Simulation summary

Formula & Method & Remark & Result \\
\hline
cubic VN(100) on hexagonal Hf(10$\bar{1}$1) & r2SCAN+rVV10 & - & separation work 3.67 J/m^2; shortest distance across the interface 2.09 Å; V$_{CPD}$ -0.275 eV \\
P-4m2 CdZnTe2(100) [zincblende (110)] on F-43m InSb(110) & r2SCAN+rVV10 & - & separation work 0.935 J/m^2; shortest distance across the interface 2.62 Å; interface dipole 0.182 eV \\
tetragonal Ta$_{2}$B(211) on B32 LiGa(100) & r2SCAN+rVV10 & - & separation work 2.89 J/m^2; shortest distance across the interface 2.18 Å; V$_{CPD}$ 0.797 eV \\
face-centered cubic Au(100) on tetragonal InPS$_{4}$(100) & r2SCAN+rVV10 & this method failed a lab check: work of separation & separation work 0.909 J/m^2 \\